Calculated properties

Crystal, Space group, System, Method, Remark, Result, expt.
FeRu, Pm3̄m, -, PET-OMat-S (machine-learned potential), -, shear modulus (VRH average) 91.36 GPa; VRH Young's modulus 235.0 GPa; structural energy difference relative to the Cmmm form -94.59 meV/atom; VRH Poisson's ratio 0.286; isotropic aggregate VP 5.507 km s⁻¹; vt (polycrystal) 3.014 km s⁻¹, -
PtZn, P4/mmm, on the lattice of NiZn, PET-OMAD-S (machine-learned potential), -, shear modulus (VRH average) 158.7 GPa; VRH Young's modulus 430.7 GPa; single-crystal elastic constant C11 785.4 GPa; single-crystal elastic constant C12 330.5 GPa; single-crystal elastic constant C13 441.6 GPa; single-crystal elastic constant C33 559.8 GPa, -
Mo₅Ta₃, Pmmm, -, EAM (force field), -, shear modulus (VRH average) 99.85 GPa; VRH Young's modulus 262.9 GPa; VRH Poisson's ratio 0.317; isotropic aggregate VP 5.358 km s⁻¹; vt (polycrystal) 2.775 km s⁻¹; θD^el 364.2 K, -
t-Se, -, -, DFT-r2SCAN, doubtful: it relaxed to a cell whose proportions differ from the given one's by over 8%, shear modulus (VRH average) 7.78 GPa; VRH Young's modulus 19.76 GPa; single-crystal elastic constant C11 13.60 GPa; single-crystal elastic constant C12 5.45 GPa; single-crystal elastic constant C13 13.92 GPa, "shear modulus = 9.2 GPa (trigonal, isotropic value for single-crystal data), Young's modulus = 24 GPa, C11 = 18.7 GPa (hexagonal, single crystal, 300 K), C12 = 7.3 GPa (trigonal, single crystal, 298 K), C13 = 25.2 GPa (trigonal, single crystal, 298 K)"
Li₂Se, Fm3̄m, -, PET-OMat-S (machine-learned potential), -, shear modulus (VRH average) 24.86 GPa; VRH Young's modulus 61.57 GPa; single-crystal elastic constant C11 70.14 GPa; single-crystal elastic constant C12 23.83 GPa; single-crystal elastic constant C44 26.06 GPa; VRH Poisson's ratio 0.239, -
SrMg2Bi2, P-3m1, -, SevenNet-l3i5 (machine-learned potential), -, shear modulus (VRH average) 11.54 GPa; VRH Young's modulus 30.94 GPa; single-crystal elastic constant C11 47.79 GPa; single-crystal elastic constant C12 26.42 GPa; single-crystal elastic constant C13 24.75 GPa; single-crystal elastic constant C33 45.11 GPa, -
GaAlN2, P4/mmm, -, DFT-PBEsol, -, shear modulus (VRH average) 182.7 GPa; VRH Young's modulus 440.1 GPa; single-crystal elastic constant C11 543.8 GPa; single-crystal elastic constant C12 27.28 GPa; single-crystal elastic constant C13 174.2 GPa, -
PtSiTi, F4̄3m, -, DFT-PBEsol, -, shear modulus (VRH average) 72.93 GPa; VRH Young's modulus 192.6 GPa; single-crystal elastic constant C11 246.9 GPa; single-crystal elastic constant C12 144.2 GPa; single-crystal elastic constant C44 92.29 GPa, -